Within SCAN, CoNiPAs in Pmm2 is found to have a near-Fermi-level density of states (DOS, window half-width ≈ 0.2 eV) of 0.563 states/eV per atom.
Within DFT-PBE, monoclinic hafnium(IV) oxide in P21/c (-3% uniaxial strain parallel to [100]) is found to have a first-shell O bond distance (max.) of 2.256 Å and a ⟨ε_⊥⟩ of 0.756 %.
Experimentally, Ta (Im-3m) has a bulk modulus of 196 GPa (bcc). Within DFT-r2SCAN, body-centered cubic elemental tantalum is found to have a K_0 of 203 GPa.
Within MACE-MPA-0 (machine-learned potential), CeMo2CSi2 in P4/mmm (+1% (110) biaxial strain) is found to have a strain-induced change in total energy of 2.895 meV atom⁻¹ and an avg. in-plane stress (+ = tension) of 2.845 GPa.
Zr2Ni2GeSi in Pmn21 was studied in MACE-MPA-0 (machine-learned potential) (remark: without LO-TO splitting), where its highest optical phonon frequency at Γ equals 355 cm⁻¹.
MoHg7 in Fm-3m was studied in DFT-PBE (remark: doubtful), where its near-Fermi-level density of states (DOS, window half-width ≈ 0.2 eV) equals 0.259 states/eV per atom.
Within DFT-PBE, ordered Cd0.5Zn0.5Se in P3m1 is found to have a volume per atom of 26.6 Å³/atom.
When Zr0.5Ti0.5O2 (Pbcn) is measured, the refractive index is 2.2 (film, at 500 nm). ordered Zr0.5Ti0.5O2 in Cmmm (-2.4% (100) biaxial strain) was studied in DFT-PBE, where its average high-frequency dielectric constant equals 6.396 and its polarization-averaged long-wavelength refractive index equals 2.529.
Within DFT (LDA), InAl2BN4 in Cm is found to have a calculated direct band gap of 1.833 eV.
ordered Ga0.5Al0.5P in P3m1 was studied in DFT-PBEsol, where its volume per atom equals 20.6 Å³/atom.
Within MACE-MPA-0 (machine-learned potential), K2Sb2ZrS6 in P-3 is found to have a second-order elastic constant C44 of 8.00 GPa.
Pb2MnS3 in C2/m was studied in MACE-MPA-0 (machine-learned potential), where its volume per atom equals 23.6 Å³/atom.